Computed values

At the TASK level, a Ga vacancy near the interface of a SiO₂ layer on a GaN(11̄00) substrate (6.2 Å deep in GaN, measured from interface 2, 4-fold coordinated by N) (remark: one site in one model; the same calculation in HSE06 missed its lab check) shows a transition level above valence band of GaN (0/-1) of 0.92 eV, a transition level above valence band of GaN (-1/-2) of 1.43 eV and a transition level above valence band of GaN (-2/-3) of 1.93 eV.